1. NiZn, film, in (110) orientation,, ≈12 Å thick, Zn → Li substitution at the outermost Zn sites: LDA (remark: doubtful) density of states within about 0.2 eV of the Fermi level 0.501 states/eV per atom
2. hexagonal N3NbTa2 (space group P-62m, no. 189), (10-10) surface plane, 18.0 Å slab: PBEsol density of states within about 0.2 eV of the Fermi level 0.307 states/eV per atom
3. AuCdSn2, film, in (10-10) orientation,, ≈12-Å-thick layer with the outermost Sn substituted by Sb, indices in the ordered crystal's lattice basis: PW91 (remark: doubtful) density of states within about 0.2 eV of the Fermi level 0.430 states/eV per atom
4. trigonal C2SiW (space group P3m1, no. 156), (11-20) surface plane, 4.6 Å slab: PBE density of states within about 0.2 eV of the Fermi level 0.417 states/eV per atom